{"formula": "trigonal RuIrPd (11-20) surface", "sg": "P3m1, no. 156", "case": "6.8 Å film", "xc": "DFT (PBEsol)", "surface energy per unit area [J/m²]": 2.9}
{"formula": "rhombohedral Cd3Zn2S2Se3 (11-20) surface", "sg": "R3m, no. 160", "case": "6.1 Å film", "xc": "PBEsol+D3(BJ)", "remark": "doubtful: it includes the strain energy of another functional's geometry", "surface energy per unit area [J/m²]": 0.7}
{"formula": "monoclinic In2Ga2AlN5 (100) surface", "sg": "C2, no. 5", "case": "14.8 Å film", "xc": "PET-OMat-S (machine-learned potential)", "surface energy per unit area [J/m²]": 2.5}
{"formula": "tetragonal SrAg5In (100) surface", "sg": "I-4m2, no. 119", "case": "7.2 Å film", "xc": "DFT (PBEsol)", "surface energy per unit area [J/m²]": 0.9}
{"formula": "tetragonal CrSi (101) surface", "sg": "P4/nmm, no. 129", "case": "10.3 Å film", "xc": "HISS", "remark": "doubtful: it includes the strain energy of another functional's geometry", "surface energy per unit area [J/m²]": 3.2}
{"formula": "monoclinic CoNi2Si6 (100) surface", "sg": "C2/m, no. 12", "case": "3.8 Å film", "xc": "DFT (PBEsol)", "surface energy per unit area [J/m²]": 1.7}
{"formula": "tetragonal Sr2Ti2AsSbOF2 (100) surface", "sg": "I4mm, no. 107", "case": "8.1 Å film", "xc": "r2SCAN meta-GGA", "surface energy per unit area [J/m²]": 1.0}
{"formula": "rhombohedral CaMgSc2Zn4 (10-10) surface", "sg": "R-3m, no. 166", "case": "4.1 Å film", "xc": "r2SCAN+rVV10", "surface energy per unit area [J/m²]": 1.3}
{"formula": "hexagonal KSrSb (10-10) surface", "sg": "P63/mmc, no. 194", "case": "10.0 Å film", "xc": "MACE-MPA-0 (machine-learned potential)", "surface energy per unit area [J/m²]": 0.7}
{"formula": "cubic K2NaRhF6 (110) surface", "sg": "Fm-3m, no. 225", "case": "11.8 Å film", "xc": "DFT (PBEsol)", "surface energy per unit area [J/m²]": 0.4}
{"formula": "tetragonal TiWN (110) surface", "sg": "I41md, no. 109", "case": "6.0 Å film", "xc": "DFT-LDA", "remark": "doubtful: it includes the strain energy of another functional's geometry", "surface energy per unit area [J/m²]": 3.3}
{"formula": "PbF3", "sg": "Fm-3m", "case": "(001) surface, 13.5 Å film", "xc": "r2SCAN meta-GGA", "surface energy per unit area [J/m²]": 0.2}
{"formula": "hexagonal Y6MnSn2 (10-10) surface", "sg": "P-62m, no. 189", "case": "14.0 Å film", "xc": "HISS", "remark": "doubtful: it includes the strain energy of another functional's geometry", "surface energy per unit area [J/m²]": 1.1}
{"formula": "Na4AgI5", "sg": "R-3m", "case": "(11-20) surface, 6.7 Å film", "xc": "DFT (PBEsol)", "surface energy per unit area [J/m²]": 0.2}
{"formula": "Sc6Sb3AsSe2", "sg": "C2/m", "case": "(010) surface, 17.7 Å film", "xc": "r2SCAN meta-GGA", "surface energy per unit area [J/m²]": 1.0}
{"formula": "tetragonal TiPd3 (100) surface", "sg": "I4/mmm, no. 139", "case": "9.7 Å film", "xc": "HSEsol", "remark": "doubtful: it includes the strain energy of another functional's geometry", "surface energy per unit area [J/m²]": 2.1}
{"formula": "rhombohedral Ag2CuAl2 (10-11) surface", "sg": "R-3m, no. 166", "case": "9.9 Å film", "xc": "r2SCAN meta-GGA", "remark": "doubtful: the reference from which the result counts may be unsound", "surface energy per unit area [J/m²]": 1.0}
{"formula": "tetragonal MgAgCu2 (100) surface", "sg": "I-4m2, no. 119", "case": "9.6 Å film", "xc": "DFT (PBEsol)", "surface energy per unit area [J/m²]": 1.3}
{"formula": "rhombohedral MgY2GeO6 (11-20) surface", "sg": "R-3, no. 148", "case": "10.8 Å film", "xc": "HISS", "remark": "doubtful: it includes the strain energy of another functional's geometry", "surface energy per unit area [J/m²]": 1.3}
{"formula": "trigonal Mg2Pd3Sn (10-10) surface", "sg": "P-3m1, no. 164", "case": "11.7 Å film", "xc": "r2SCAN+D3(BJ)", "surface energy per unit area [J/m²]": 1.5}
{"formula": "orthorhombic TiMo11 (010) surface", "sg": "Cmmm, no. 65", "case": "6.6 Å film", "xc": "r2SCAN meta-GGA", "surface energy per unit area [J/m²]": 3.1}
{"formula": "orthorhombic MgHg2S3 (100) surface", "sg": "Cmc21, no. 36", "case": "18.4 Å film", "xc": "SevenNet-0 (machine-learned potential)", "surface energy per unit area [J/m²]": 0.1}
{"formula": "monoclinic BiAlTe3 (010) surface", "sg": "P21/m, no. 11", "case": "16.6 Å film", "xc": "DFT-LDA", "remark": "doubtful: it includes the strain energy of another functional's geometry", "surface energy per unit area [J/m²]": 0.2}
{"formula": "orthorhombic TlCuHfS3 (110) surface", "sg": "Cmcm, no. 63", "case": "10.6 Å film", "xc": "DFT (PBEsol)", "surface energy per unit area [J/m²]": 0.6}